Q: What does harmonic transition-state theory on rev-vdW-DF2 give for bond scission in adsorbed CH₂C(O)CHC(CH₂)O yielding CH₂CCHC(CH₂)O* + O* on the Ni/Si termination of NiSi(010) (Miller indices for b < a < c) (remark: this method missed its lab check on barriers)?
A: The log10(kf/s⁻¹) at 200 °C is -1.0, the log10(kf/s⁻¹) at 300 °C is 1.5, the log10(kf/s⁻¹) at 400 °C is 3.3 and the log10(k_rev/s⁻¹) at 300 °C, per site at unit coverages is -5.2.

Task: estimate the harmonic transition-state theory on rev-vdW-DF2 result for the splitting of surface-bound Sc(CH₃C(CH₂)CH₃)Cl₂ into ScCl₂ and CH₃C(CH₂)CH₃ adsorbates on the aluminum/scandium-terminated (111) face of Al₃Sc (remark: this method missed its lab check on barriers; only an estimate, as no saddle converged).
Answer: log10(kf/s⁻¹) at 200 °C 7.2, log10(kf/s⁻¹) at 300 °C 8.2, log10(kf/s⁻¹) at 400 °C 8.9 and log10(k_rev/s⁻¹) at 300 °C, per site at unit coverages 11.4

Q: What does harmonic transition-state theory on RPBE//rev-vdW-DF2 give for the reaction CCCCC* → CCC* + C2* on Si-terminated MnP-type RhSi(011) (axes b < a < c) (remark: a much lower path may exist)?
A: The log10(kf/s⁻¹) at 200 °C is -7.5, the log10(kf/s⁻¹) at 300 °C is -4.0, the log10(kf/s⁻¹) at 400 °C is -1.4 and the log10(k_rev/s⁻¹) at 300 °C, per site at unit coverages is 3.1.

Task: estimate the harmonic transition-state theory on optB88-vdW//rev-vdW-DF2 result for the reaction TiCpCl3* → Ti(cyclo[CCHCHCHCH])Cl3* + H* on Al-terminated Al3Ti(110) (remark: the same calculation in rev-vdW-DF2 missed its lab check on barriers).
Answer: log10(kf/s⁻¹) at 200 °C 2.2, log10(kf/s⁻¹) at 300 °C 4.0, log10(kf/s⁻¹) at 400 °C 5.3, log10(k_rev/s⁻¹) at 300 °C, per site at unit coverages 0.8 and log10 of the fraction of gas-phase collisions with the surface that lead to reaction at 300 °C -3.9

Q: What does harmonic transition-state theory on RPBE//rev-vdW-DF2 give for the reaction Ru(EtCp)2* → Ru(cyclo[C(CHCH3)CHCHCHCH])(EtCp)* + H* on Ru(0001) precovered with 7.5 O per nm² (1.59 nm² surface supercell) (remark: the barrier may be too high, as the path starts above the reactants' lowest state; may be too fast, as any rise to the separated fragments isn't counted; the reactant is unbound in this method, so this means little)?
A: The log10(kf/s⁻¹) at 200 °C is 3.4, the log10(kf/s⁻¹) at 300 °C is 5.1 and the log10(kf/s⁻¹) at 400 °C is 6.3.

Q: What does harmonic transition-state theory on rev-vdW-DF2 give for the reaction CH3C(O)CHCCH* → CH3CCHCCH* + O* on Mo(321) (remark: this method missed its lab check on barriers)?
A: The log10(kf/s⁻¹) at 200 °C is 11.0, the log10(kf/s⁻¹) at 300 °C is 11.3, the log10(kf/s⁻¹) at 400 °C is 11.5 and the log10(k_rev/s⁻¹) at 300 °C, per site at unit coverages is -2.5.

Q: What does harmonic transition-state theory on r2SCAN+rVV10//rev-vdW-DF2 give for the reaction CH2NC* → CH2* + CN* on Co/Si-terminated CoSi(100) (remark: the same calculation in rev-vdW-DF2 missed its lab check on barriers; the slab's lower magnetic state isn't used)?
A: The log10(kf/s⁻¹) at 200 °C is 2.9, the log10(kf/s⁻¹) at 300 °C is 4.8, the log10(kf/s⁻¹) at 400 °C is 6.1 and the log10(k_rev/s⁻¹) at 300 °C, per site at unit coverages is 3.5.

Task: estimate the harmonic transition-state theory on r2SCAN+rVV10//rev-vdW-DF2 result for the reaction Pt(MeCp)(CH3)* → Pt(MeCp)* + CH3* on Si-terminated PtSi(011) (axes b < a < c) (remark: the same calculation in rev-vdW-DF2 missed its lab check on barriers).
Answer: log10(kf/s⁻¹) at 200 °C 11.6, log10(kf/s⁻¹) at 300 °C 11.9, log10(kf/s⁻¹) at 400 °C 12.0 and log10(k_rev/s⁻¹) at 300 °C, per site at unit coverages -0.9

Q: What does harmonic transition-state theory on rev-vdW-DF2 give for the reaction HCHO* → HCO* + H* on Al-terminated RuAl(100) (remark: this method missed its lab check on barriers)?
A: The log10(kf/s⁻¹) at 200 °C is 5.2, the log10(kf/s⁻¹) at 300 °C is 6.5, the log10(kf/s⁻¹) at 400 °C is 7.5, the log10(k_rev/s⁻¹) at 300 °C, per site at unit coverages is 10.9 and the log10 of the fraction of gas-phase collisions with the surface that lead to reaction at 300 °C is 0.0.

Q: What does harmonic transition-state theory on RPBE//rev-vdW-DF2 give for the reaction Al(Me-amd)* → Al* + Me-amd* on Al/Ir-terminated IrAl(110) (Me-amd: N,N'-dimethylacetamidinate) (remark: the saddle has no imaginary mode on a rigid slab; DFT didn't follow the whole path)?
A: The log10(kf/s⁻¹) at 200 °C is -10.3, the log10(kf/s⁻¹) at 300 °C is -6.7, the log10(kf/s⁻¹) at 400 °C is -4.1 and the log10(k_rev/s⁻¹) at 300 °C, per site at unit coverages is 10.3.

Q: What does harmonic transition-state theory on r2SCAN+rVV10//rev-vdW-DF2 give for the reaction CH3C(C)NCHCHN* → CH3CC* + NCHCHN* on Al/Ni-terminated NiAl(110) (remark: the same calculation in rev-vdW-DF2 missed its lab check on barriers)?
A: The log10(kf/s⁻¹) at 200 °C is 2.0, the log10(kf/s⁻¹) at 300 °C is 4.0, the log10(kf/s⁻¹) at 400 °C is 5.3 and the log10(k_rev/s⁻¹) at 300 °C, per site at unit coverages is 3.6.

Task: estimate the harmonic transition-state theory on optB88-vdW//rev-vdW-DF2 result for the elementary step AlBr₂Cl* → AlBr₂* + Cl* on the Al-terminated (110) surface of γ-TiAl (remark: the same calculation in rev-vdW-DF2 missed its lab check on barriers).
Answer: log10(kf/s⁻¹) at 200 °C 11.0, log10(kf/s⁻¹) at 300 °C 11.3, log10(kf/s⁻¹) at 400 °C 11.5, log10(k_rev/s⁻¹) at 300 °C, per site at unit coverages 11.9 and log10 of the fraction of gas-phase collisions with the surface that lead to reaction at 300 °C 0.0

Q: What does harmonic transition-state theory on rev-vdW-DF2 give for loss of one H atom from adsorbed SiHCl₂ to the surface, forming SiCl₂* and H*, on Si-terminated NbSi₂(10-12) (remark: this method missed its lab check on barriers)?
A: The log10(kf/s⁻¹) at 200 °C is 11.2, the log10(kf/s⁻¹) at 300 °C is 11.6, the log10(kf/s⁻¹) at 400 °C is 11.9 and the log10(k_rev/s⁻¹) at 300 °C, per site at unit coverages is 9.2.

Task: estimate the harmonic transition-state theory on optB88-vdW//rev-vdW-DF2 result for decomposition of adsorbed CH₃C to adsorbed CH₃ and adsorbed atomic carbon on the Ni(111) surface (remark: the same calculation in rev-vdW-DF2 missed its lab check on barriers).
Answer: log10(kf/s⁻¹) at 200 °C -7.2, log10(kf/s⁻¹) at 300 °C -3.7, log10(kf/s⁻¹) at 400 °C -1.1 and log10(k_rev/s⁻¹) at 300 °C, per site at unit coverages 5.5

Q: What does harmonic transition-state theory on optB88-vdW//rev-vdW-DF2 give for the reaction CH3C(CH3)C(CH3)CH3* → CH3C(CH2)C(CH3)CH3* + H* on Ru/Si-terminated CsCl-type RuSi(110) (remark: the same calculation in rev-vdW-DF2 missed its lab check on barriers)?
A: The log10(kf/s⁻¹) at 200 °C is 3.9, the log10(kf/s⁻¹) at 300 °C is 5.5, the log10(kf/s⁻¹) at 400 °C is 6.6, the log10(k_rev/s⁻¹) at 300 °C, per site at unit coverages is 6.3 and the log10 of the fraction of gas-phase collisions with the surface that lead to reaction at 300 °C is -7.0.

Task: estimate the harmonic transition-state theory on rev-vdW-DF2 result for the reaction Ta(N(CH3)2)(NH2)* → Ta(N(CH3)2)* + NH2* on N-terminated ε-TaN(10-11) (remark: this method missed its lab check on barriers).
Answer: log10(kf/s⁻¹) at 200 °C 4.3, log10(kf/s⁻¹) at 300 °C 5.8, log10(kf/s⁻¹) at 400 °C 6.9 and log10(k_rev/s⁻¹) at 300 °C, per site at unit coverages 4.5